Computed values

compound  space group  case  method  remark  result
HgBe3Te4  P-43m, No. 215  (110) in-plane biaxial strain of +3%, no out-of-plane cell relaxation  r²SCAN  -  elastic strain energy 17.50 meV per atom; avg. in-plane stress (+ = tension) 3.419 GPa
L10 FeNi  P4/mmm, No. 123  ε_[100] = -3%, uniaxial  EAM (force field)  -  elastic strain energy 8.306 meV per atom; uniaxial stress (tension positive) -9.220 GPa
In3Al2P2Sb3  R3m  +1.5% biaxial strain in the (0001) plane  GGA-PBEsol  -  elastic strain energy 4.403 meV per atom; avg. in-plane stress (+ = tension) 1.613 GPa
TiAg4Te4  I-42m, No. 121  (110) in-plane biaxial strain of -4.5%, no out-of-plane cell relaxation  PET-OMAD-S+D3(BJ) (machine-learned potential)  -  elastic strain energy 48.11 meV per atom; avg. in-plane stress (+ = tension) -7.207 GPa
Li3TaO4  C2/m  -1% biaxial strain in the (001) plane  GGA-PBEsol  -  elastic strain energy 1.591 meV per atom; avg. in-plane stress (+ = tension) -2.365 GPa
CsLiI2  P4/nmm  +1.5% uniaxial strain along [001]  GGA-PBEsol  -  elastic strain energy 0.631 meV per atom; uniaxial stress (tension positive) 0.330 GPa
Al6GaP4As3  R3m, No. 160  +1% isotropic strain within the (11-20) plane  GFN1-xTB (tight binding)  -  elastic strain energy 1.788 meV per atom; avg. in-plane stress (+ = tension) 1.310 GPa
YFI2  P63/mmc  -1.5% biaxial strain in the (11-20) plane  vdW-DF  -  elastic strain energy 1.982 meV per atom; avg. in-plane stress (+ = tension) -0.735 GPa
In4N3As  P3m1, No. 156  ε_[0001] = -2.4%, uniaxial  GGA-PBEsol  -  elastic strain energy 4.659 meV per atom; uniaxial stress (tension positive) -3.349 GPa
ZnCu2SiS2Te2  C2, No. 5  -1.5% isotropic strain within the (001) plane  r²SCAN  -  elastic strain energy 3.420 meV per atom; avg. in-plane stress (+ = tension) -1.695 GPa
HZnOF  Pnma, No. 62  [100]–[010] shear strain: +3%  GGA-PBEsol  -  elastic strain energy 0.797 meV per atom; stress in shear 0.906 GPa
RhMnTiGe  F-43m, No. 216  +1.6% isotropic strain within the (001) plane  MACE-MPA-0 (machine-learned potential)  -  elastic strain energy 4.437 meV per atom; avg. in-plane stress (+ = tension) 3.134 GPa
Ti2LaKO6  C2/m, No. 12  ε_[010] = -2%, uniaxial  r²SCAN  -  elastic strain energy 3.368 meV per atom; uniaxial stress (tension positive) -3.201 GPa
PdSrH6  R-3m, No. 166  ε_[0001] = -1.5%, uniaxial  OFR2  -  elastic strain energy 0.466 meV per atom; uniaxial stress (tension positive) -0.831 GPa
L12 Pd3Pt  -  -2% isotropic strain within the (001) plane  PET-OMat-S (machine-learned potential)  -  elastic strain energy 5.258 meV per atom; avg. in-plane stress (+ = tension) -2.954 GPa
MgCN2  R-3m, No. 166  ε_[11-20] = -2%, uniaxial  LDA  -  elastic strain energy 1.263 meV per atom; uniaxial stress (tension positive) -2.716 GPa
Rb4HClBr2  P2/m, No. 10  ε_[001] = -3%, uniaxial  r²SCAN  -  elastic strain energy 1.517 meV per atom; uniaxial stress (tension positive) -0.420 GPa
rock-salt InAs  Fm-3m, No. 225  ε_[110] = -3%, uniaxial  GGA-PBEsol  doubtful  elastic strain energy 5.102 meV per atom
Y2O2Se  P-3m1, No. 164  +1.2% isotropic strain within the (0001) plane  LDA  -  elastic strain energy 3.456 meV per atom; avg. in-plane stress (+ = tension) 2.833 GPa
InCsBr2  R-3m, No. 166  +2.25% isotropic strain within the (0001) plane  mBEEF  -  elastic strain energy 2.157 meV per atom; avg. in-plane stress (+ = tension) 0.375 GPa
LaH2I  P-3m1, No. 164  [11-20]–[0001] shear strain: +5.4%  PET-MAD-S 1.6+D3(BJ) (machine-learned potential)  -  elastic strain energy 1.518 meV per atom; stress in shear 0.405 GPa
Cu2SiS3  Cmc21, No. 36  (001) in-plane biaxial strain of -3%, no out-of-plane cell relaxation  SevenNet-l3i5 (machine-learned potential)  -  elastic strain energy 19.98 meV per atom; avg. in-plane stress (+ = tension) -6.393 GPa
ordered Mg0.2Zn0.8Se0.2Te0.8  Imm2, No. 44  uniaxial strain ∥ [001]: +2.4%, transverse dimensions constant  r²SCAN  -  elastic strain energy 3.465 meV per atom; uniaxial stress (tension positive) 1.616 GPa
Al2AsSb  P-4m2  -1.5% uniaxial strain along [110], other dimensions held  GGA-PBEsol  -  elastic strain energy 1.715 meV per atom; uniaxial stress (tension positive) -1.408 GPa